First-principles data

Within DFT-r2SCAN, CuRu(11-20) surface (P-6m2, no. 187) (film thickness 5.2 Å) is found to have a computed band gap of 0.0 eV.

Within DFT-PBEsol, GaNiGd (P-62m, no. 189) is found to have a density of 9.073 g/cm³, a mean distance to the nearest neighbour of 2.657 Å, a lattice constant a of 6.865 Å, a lattice constant c of 3.843 Å and a mean distance from Ga to its 12 nearest neighbours of 2.895 Å.

FeZnYO6 (P312, no. 149) was studied in SevenNet-l3i5 (machine-learned potential), where its shear modulus (Hill average) equals 35.70 GPa, its Young's modulus (Hill average) equals 96.58 GPa, its highest zone-centre vibration of the computed cell equals 564.6 cm⁻¹, its energy of mixing from YZn2O6 and YFe2O6 in the P-31m structure equals -30.85 meV/atom, its Poisson's ratio (Hill average) equals 0.353 and its longitudinal speed of sound in a polycrystal equals 5.744 km/s.

Within DFT-PBEsol, Hg2MgS3(010) surface (Imm2, no. 44) (film thickness 12.3 Å) is found to have a surface energy of 0.3 J/m².